compound  system  method  remark  result
Mo(110), with half a layer of O in threefold hollows (2×1)  reaction Ru(dmbd)(CO)3 → C9H9O3Ru* + H* (by C-H scission, on the surface's metal atoms; Ru(dmbd)(CO)3 = tricarbonyl(2,3-dimethylbutadiene)ruthenium), 1.12 nm² cell  r2SCAN+rVV10  -  Bader charge of the reacting Mo atom at the transition state 0.73 e; Bader charge of the reacting C atom at the transition state -0.06 e; Bader charge of the reacting H atom at the transition state -0.21 e
OH-terminated amorphous SiO2 (4.1 OH nm⁻²)  reaction O-H* + MoCl5 → O-MoCl4* + HCl at a full inhibitor layer of bis(dimethylamino)dimethylsilane (bound by SiMe2(NMe2)2 + H* → SiC4H12N* + C2H7N; 2.1 per nm²), slab cell with a surface area of 1.45 nm²  r2SCAN+rVV10  one patch of a glass that a learned potential made; the slab has a lower form  Bader charge of the reacting Mo atom at the transition state 2.12 e; Bader charge of the reacting Cl atom at the transition state -0.51 e
clean W(110)  reaction MoCl5 → MoCl4* + Cl* at a full inhibitor layer of tris(dimethylamino)(methyl)silane (bound by SiMe(NMe2)3 → SiC5H15N2* + C2H6N*; 1.3 per nm²), slab cell with a surface area of 1.48 nm²  r2SCAN+rVV10  the inhibitors move aside, over an unknown barrier  Bader charge of the reacting Mo atom at the transition state 0.87 e; Bader charge of the reacting Cl atom at the transition state -0.63 e